DFT results

Ir2CS in P63/mmc | DFT (r2SCAN) | lowest zone-center optical phonon frequency (negative if imaginary): -327.1 cm^-1